## intermetallic Sr2Au3Al (Pmm2)
r2SCAN results
average Bader volume of Sr: 19.1 Å^3
average Bader volume of Au: 33.0 Å^3
average Bader volume of Al: 16.1 Å^3

## zirconium iron iridium silicide Zr2FeIr3Si4 (P-4m2)
r2SCAN results
average Bader volume of Zr: 14.1 Å^3
average Bader volume of Fe: 12.4 Å^3
average Bader volume of Ir: 24.6 Å^3
average Bader volume of Si: 10.0 Å^3